Simulation summary

* amorphous InGaZnO4 of low density (5.53 g/cm³), Ga atom (bonded to 4 O; 3.50 Å from the defect) at an O vacancy holding one H (charge +1; as H on metal; the missing O was bonded to 1 In, 1 Ga and 2 Zn; nearest metals Ga at 1.9 Å, Zn at 2.0 Å, In at 2.3 Å, Zn at 2.6 Å and Ga at 3.5 Å): DFT (r2SCAN) (remark: such values missed their lab check; a learned potential made the glass) ⁷¹Ga C_Q 12.4 MHz, EFG tensor asymmetry 0.57
* amorphous Ga2O3, Ga atom (bonded to 5 O; to 4 O without the defect; 3.92 Å from the defect) at interstitial H (charge -1; as H on metal; nearest metals Ga at 1.6 Å, Ga at 1.9 Å, Ga at 2.8 Å, Ga at 2.9 Å and Ga at 2.9 Å): DFT (r2SCAN) (remark: such values missed their lab check; a learned potential made the glass; usually not the lowest form at this charge) ⁷¹Ga C_Q -10.5 MHz, EFG tensor asymmetry 0.77